Calculated properties

When Ti3ZnGa6Al2 (P4/mmm) is calculated with DFT (r2SCAN), the total magnetic moment per atom is 0.00 μB/atom.
When wadeite-type Rb2TiSi3O9 is calculated with a fit to the RPA's screening (on r²SCAN's bands), the inverse screening length is 1.37 Å⁻¹.
We ran DFT (r2SCAN) on Pd3Al4Ge (R3m) and found that its mass density is 6.30 g/cm³, its energy relative to competing phases is 108 meV atom⁻¹, its atomisation energy per atom is 4.44 eV atom⁻¹ and its N(E_F) is 0.25 per eV per atom.
We ran DFT (r2SCAN) on NaY4Th3As6Te2 (R-3m) and found that its total magnetic moment per atom is 0.00 μB/atom.
We ran DFT (r2SCAN) on the (010) surface of Ni31B30 (C2/m) (no spin) and found that its surface energy σ is 1.04 J m⁻².
We ran DFT (r2SCAN) on KInO2 (Pbca) and found that its formation energy per atom is -1.71 eV atom⁻¹.
We ran r²SCAN+rVV10 on Ti2CBr2 (R-3m) and found that its mass density is 5.16 g/cm³, its energy relative to competing phases is -33 meV atom⁻¹, its atomisation energy per atom is 5.38 eV atom⁻¹ and its N(E_F) is 0.24 per eV per atom.
We ran RPA, on RPBE's structures on a Mg2PtAu(100) slab (P4/mmm) (sites: 2) and found that its RPA adsorption energy of H is -0.42 eV, its E_ads^RPA(CO) is -0.74 eV and its atomic hydrogen adsorption energy minus CO adsorption energy within the random-phase approximation (RPA) is 0.32 eV.
When MgHfGe3O9 (P-1) is calculated with DFT (r2SCAN), the volume is 10.1 Å3/atom.
When Cu2SiSe3 (Cmc21) is calculated with DFT (r2SCAN), the total magnetic moment per atom is 0.00 μB/atom.
We ran DFT (r2SCAN) on He at an interstitial site (He_i) in Y3IrC (Cmcm) (remark: in a cell of 20 atoms) and found that its binding energy of a single interstitial He atom is -1.08 eV and its relaxation volume Ω_rel of an interstitial helium atom is 3.1 Å^3.
When CsSc2ZrSbTe3 (R3m) is calculated with DFT (r2SCAN), the mass density is 5.61 g/cm³, the atomisation energy per atom is 4.17 eV atom⁻¹ and the N(E_F) is 0.286 per eV per atom.
We ran r²SCAN+rVV10 on BaScSi (P4/nmm) and found that its bulk modulus is 41 GPa.
When Mo2O3 (Pbcn) is calculated with DFT (r2SCAN), the formation energy per atom is -1.78 eV atom⁻¹.
When TlBO2 (R-3) is calculated with DFT (r2SCAN), the formation energy per atom is -1.92 eV atom⁻¹.
We ran the Bethe-Salpeter equation (on r²SCAN's bands) on Rb5Ti4O6F9 (P63/mmc) and found that its BSE binding energy of the lowest singlet exciton is 1.413 eV, its energy of the first bright exciton relative to the lowest singlet exciton is 53 meV, its offset above S_1 of the lowest singlet exciton that is not optically dark is 53 meV, its first bright exciton's total oscillator strength is 4.56 per nm³, its oscillator strength f of the lowest-energy bright exciton, maximized over light polarization is 6.8 per nm³ and its singlet–triplet exchange splitting of the lowest exciton is 80.2 meV.